DFT results

reaction Ru(CH2CHCHCH2)(PhEt)* → Ru(CH2CHCCH2)(PhEt)* + H* on Ru(10-15), PhEt: ethylbenzene by rev-vdW-DF2 (remark: this method puts whole depositions too far uphill) => reaction energy for separately adsorbed reactants and products -1.45 eV